DFT results

Q: What does r2SCAN give for brittle cleavage parallel to the (100) crystallographic plane of potassium tantalate (KTaO3) (Pm-3m, #221) (cubic perovskite structure, cut between atomic planes 2.00 Å apart, with K and O outermost on one side and Ta and O on the other)?
A: The density of broken bonds is 31.4 per nm² and the longitudinal elastic stiffness along the plane's normal is 467 GPa.